DFT results

At the r²SCAN+D3(BJ) level, Ca2MoN3 (space group P-1, No. 2) shows a calculated minimum vertical band gap of 1.247 eV.
According to HSE06, the (11-20) facet of CaSn2Te3 (space group P-3m1, No. 164) (6.7 Å film) has a calculated minimum vertical band gap of 0.664 eV.
At the rev-vdW-DF2 level, the (110) facet of ZnGaBi (space group F-43m, No. 216) (9.3 Å film) shows a calculated minimum vertical band gap of 0.203 eV.
At the HSE06+D3(BJ) level, a sheet of SnPtS3Se (space group Cm, No. 8) (3 layers) shows a calculated minimum vertical band gap of 1.951 eV.